First-principles data

formula & case & functional & remark & elastic constant C11 [GPa] & elastic constant C22 [GPa] & elastic constant C33 [GPa] & elastic constant C23 [GPa] & elastic constant C13 [GPa] & elastic constant C12 [GPa] \\
\hline
polar Pca2₁ phase of Hf0.5Zr0.5O2 with 6.25 cat.% Gd and F on 3.12% of anion sites & zero stress, single Hf15Zr15Gd2O62F2 SQS, single domain, axis 1 ∥ long axis, axis 3 ∥ P (fluorite reference) & HSE06 & not checked against measurements & 346 & 396 & 390 & 130 & 100 & 134 \\